Calculated properties

Q: What does r²SCAN+rVV10 give for initially bare α-quartz SiO2(0001), closed by siloxane bridges, after adsorbing 3.5 HCl per nm² (1.44 nm² cell) (remark: a rebuilt layer, which a real surface needn't reach)?
A: The average Bader atomic charge before the modification, for lifted surface O bonded to 1 of the added H is -1.67 e, the mean Bader charge of lifted surface O bonded to 1 H from the added atoms, after modification is -1.43 e, the mean interatomic distance r(O–Si) in the unmodified structure for back bonds that remain intact when surface O binds 1 added H and is lifted is 1.608 Å and the mean d(O–Si) of intact back bonds after modification (lifted surface O bearing 1 added H) is 1.609 Å.

Q: What does r²SCAN+rVV10 give for OH-terminated a-HfO2 (6.7 OH/nm² before exposure) after taking up 3.3 HF/nm² (in-plane supercell area: 1.20 nm2) (remark: a rebuilt layer, which a real surface needn't reach; one patch of a glass that a learned potential made)?
A: The mean Bader charge before modification of surface Hf bonded to 1 F of the added atoms is 2.71 e, the mean Bader charge of surface Hf bonded to 1 added F, after modification is 2.73 e, the average backbond length to O before the modification for surface Hf bound to 1 of the added F (intact backbonds only) is 2.116 Å and the mean interatomic distance along intact Hf–O back bonds in the modified surface, for surface Hf binding 1 added F is 2.100 Å.

Task: estimate the r²SCAN+rVV10 result for the silicon (111) surface, fully hydrogen-terminated with one H per top Si atom, after adsorbing 1.7 HF per nm² (in-plane supercell area: 1.15 nm2) (remark: a rebuilt layer, which a real surface needn't reach).
Answer: average Bader atomic charge before the modification, for lifted surface Si bonded to 2 of the added F 0.67 e

Q: What does r²SCAN+rVV10 give for 1.8 HF per nm² adsorbed on hydroxylated wurtzite ZnO(0001) with 5.6 bridging OH per nm² (in-plane supercell area: 1.08 nm2) (remark: a rebuilt layer, which a real surface needn't reach; the polar slab has an unscreened field)?
A: The mean Bader charge before modification of surface Zn bonded to 1 F of the added atoms is 1.31 e, the mean Bader charge of surface Zn bonded to 1 added F, after modification is 1.33 e, the average backbond length to O before the modification for surface Zn bound to 1 of the added F (intact backbonds only) is 1.986 Å and the mean interatomic distance along intact Zn–O back bonds in the modified surface, for surface Zn binding 1 added F is 1.969 Å.